First-principles data

According to r2SCAN ΔSCF on r2SCAN+rVV10 geometries, a C atom (in C6H18HfN3; bonded to 3 H and N; one of 6 alike) of the adsorbed product of the step O-H* + Hf(NMe2)4 → O-Hf(NMe2)3* + HNMe2 on hydroxyl-covered monoclinic ZrO$_{2}$($\bar{1}$11) with a bridging OH density of 4.5 × 10¹⁴ cm⁻² (surface concentration Γ = 0.75 nm⁻²) (remark: not checked against measurements; the product may have lower forms) has a core-level C 1s binding-energy shift (relative to C bonded to 3 H and N in gaseous Hf(NMe2)4) of -0.91 eV, an initial-state part of the C 1s shift (relative to C bonded to 3 H and N in gaseous Hf(NMe2)4) of 0.26 eV and a final-state (screening) part of the C 1s shift (relative to C bonded to 3 H and N in gaseous Hf(NMe2)4) of -1.17 eV.